Computed values

hydroxylated α-cristobalite SiO2(101) (single silanols, 4.9 OH/nm²), surface O atom (bonded to Si, and to Si of the adsorbate; 0.4 Å below the adsorbate-free surface's top heavy atom) beside the adsorbed product of the step O-SiCl3* + H2O → O-SiCl2(OH)* + HCl (earlier: SiCl4 binds at O-H and loses Cl as HCl), surface concentration Γ = 0.61 nm⁻² / r2SCAN+rVV10 (remark: the product may have lower forms) / d(O–Si): 1.61 Å / O–Si bond length to the adsorbate: 1.60 Å